Calculated properties

PET-OMat-S (machine-learned potential) gives a two-dimensional crystal of tungsten ditelluride (-0.8% in-plane uniaxial strain perpendicular to the shortest lattice vector) a ΔE vs. the undeformed cell of 0.474 meV/atom and a uniaxial membrane stress (negative in compression) of -0.585 N/m.
GGA-PBEsol gives BaSrTi2O6 (P4/mmm) (+1.5% biaxial strain in the (100) plane) a ΔE vs. the undeformed cell of 5.789 meV/atom and a ⟨σ$_{∥}$⟩ (tension positive) of 5.055 GPa.
CHGNet 0.3.0 (machine-learned potential) gives GeSiO4 (C2) (+4.5% uniaxial strain along [001], other dimensions held) a ΔE vs. the undeformed cell of 3.036 meV/atom and a uniaxial normal stress (compression negative) of 1.226 GPa.
GGA-PBEsol predicts that Li$_{4}$BaN$_{2}$ (I4$_{1}$/amd) ((110)-plane biaxial strain: +1%, cell clamped out of plane) has a ΔE vs. the undeformed cell of 0.811 meV/atom and a ⟨σ$_{∥}$⟩ (tension positive) of 1.184 GPa.
GGA-PBE predicts that β-gallium(III) oxide (+2% [010] uniaxial strain) has a ΔE vs. the undeformed cell of 3.075 meV/atom and a uniaxial normal stress (compression negative) of 4.614 GPa.
PET-MAD-S 1.6 (machine-learned potential) predicts that In$_{2}$BAlN$_{4}$ (I$\bar{4}$) (-2% biaxial strain parallel to (001)) has a ΔE vs. the undeformed cell of 7.317 meV/atom and a ⟨σ$_{∥}$⟩ (tension positive) of -5.419 GPa.
GGA-PBE predicts that In$_{2}$Ga$_{3}$AlSb$_{6}$ (P3m1) (shear strain of +1.5% between the [1$\bar{1}$00] and [11$\bar{2}$0] directions) has a ΔE vs. the undeformed cell of 0.461 meV/atom and a stress in shear of 0.348 GPa.
revPBE gives zinc-blende GaAs (F-43m) (-1.5% uniaxial strain along [111]) a ΔE vs. the undeformed cell of 1.918 meV/atom and a uniaxial normal stress (compression negative) of -1.701 GPa.
SevenNet-l3i5 (machine-learned potential) gives CoCu$_{3}$ (Pmmm) (+2% biaxial strain parallel to (001)) a ΔE vs. the undeformed cell of 8.940 meV/atom and a ⟨σ$_{∥}$⟩ (tension positive) of 6.087 GPa.
DFT-LDA predicts that MoCrO$_{5}$S (Pm) (-1% biaxial strain parallel to (001)) (remark: doubtful: it relaxed to a cell whose proportions differ from the given one's by over 8%) has a ΔE vs. the undeformed cell of 1.482 meV/atom and a ⟨σ$_{∥}$⟩ (tension positive) of -1.575 GPa.
GGA-PBEsol predicts that In5Ga3P3Sb5 (Pm) (+1.2% biaxial strain in the (100) plane) has a ΔE vs. the undeformed cell of 1.951 meV/atom and a ⟨σ$_{∥}$⟩ (tension positive) of 0.972 GPa.
PET-OMat-S (machine-learned potential) gives paraelectric hexagonal yttrium manganite (P6$_{3}$/mmc) ((10$\bar{1}$0)-plane biaxial strain: +2%, cell clamped out of plane) a ΔE vs. the undeformed cell of 10.84 meV/atom and a ⟨σ$_{∥}$⟩ (tension positive) of 6.434 GPa.
MACE-MPA-0 (machine-learned potential) gives MnZnTe$_{2}$ (P$\bar{4}$m2) ((001)-plane biaxial strain: +1.5%, cell clamped out of plane) a ΔE vs. the undeformed cell of 3.747 meV/atom and a ⟨σ$_{∥}$⟩ (tension positive) of 1.243 GPa.
GGA-PBEsol predicts that PbSnSeTe (P4/mmm) (+2% strain along the [110] axis, no transverse cell relaxation) has a ΔE vs. the undeformed cell of 4.442 meV/atom and a uniaxial normal stress (compression negative) of 2.351 GPa.
GGA-PBEsol gives Y2O3 (R-3c) (+1.5% biaxial strain in the (0001) plane) a ΔE vs. the undeformed cell of 6.172 meV/atom and a ⟨σ$_{∥}$⟩ (tension positive) of 4.573 GPa.
GGA-PBEsol predicts that Sc6InN7 (R-3m) (+1.5% biaxial strain in the (0001) plane) has a ΔE vs. the undeformed cell of 7.189 meV/atom and a ⟨σ$_{∥}$⟩ (tension positive) of 6.812 GPa.
MACE-MPA-0+D3(BJ) (machine-learned potential) gives anatase HfO2 (I41/amd) (+1% biaxial strain in the (001) plane) a ΔE vs. the undeformed cell of 2.269 meV/atom and a ⟨σ$_{∥}$⟩ (tension positive) of 2.598 GPa.
GGA-PBE gives Ba$_{2}$HgZnO$_{4}$ (P4/mmm) (+1% biaxial strain parallel to (001)) a ΔE vs. the undeformed cell of 1.523 meV/atom and a ⟨σ$_{∥}$⟩ (tension positive) of 1.393 GPa.
SevenNet-0 (machine-learned potential) gives CrPdOSe (Pm) (+1.6% strain along the [001] axis, no transverse cell relaxation) (remark: doubtful: it relaxed to a cell whose proportions differ from the given one's by over 8%) a ΔE vs. the undeformed cell of 3.019 meV/atom and a uniaxial normal stress (compression negative) of 3.811 GPa.
PET-MAD-S 1.6 (machine-learned potential) gives Sn2Ge3Si3 (Cm) (+2.4% uniaxial strain along [100], other dimensions held) a ΔE vs. the undeformed cell of 5.324 meV/atom and a uniaxial normal stress (compression negative) of 2.825 GPa.
PET-MAD-S 1.6+D3(BJ) (machine-learned potential) predicts that sodium lutetium sulfide (R$\bar{3}$m) (+1.5% [1$\bar{1}$00] uniaxial strain) has a ΔE vs. the undeformed cell of 1.584 meV/atom and a uniaxial normal stress (compression negative) of 1.606 GPa.
GGA-PBEsol gives GeSiN$_{2}$O (Cm) (+2% biaxial strain parallel to (001)) (remark: doubtful) a ΔE vs. the undeformed cell of 8.922 meV/atom.
PET-OMAD-S (machine-learned potential) predicts that GaAlNAs (P3m1) (-1% biaxial strain in the (0001) plane) has a ΔE vs. the undeformed cell of 1.450 meV/atom and a ⟨σ$_{∥}$⟩ (tension positive) of -1.518 GPa.
SevenNet-l3i5 (machine-learned potential) gives rutile titanium dioxide (+1.5% biaxial strain parallel to (001)) a ΔE vs. the undeformed cell of 4.651 meV/atom and a ⟨σ$_{∥}$⟩ (tension positive) of 4.545 GPa.